Simulation summary

According to rev-vdW-DF2, Ba2IrZnN (P4/mmm) (remark: without LO-TO splitting) has a top zone-centre optical mode of 784 cm-1.
At the GGA-PBEsol level, TaTiFe4 (#216) (remark: without LO-TO splitting) shows a top zone-centre optical mode of 384 cm-1.
At the r2SCAN+D3(BJ) level, Sc2CF2 (#166) (biaxially strained by +0.75% in the (0001) plane) (remark: without LO-TO splitting) shows a top zone-centre optical mode of 676 cm-1.
At the GGA-PBEsol level, KCd2InSe4 (#121) (remark: without LO-TO splitting) shows a top zone-centre optical mode of 212 cm-1.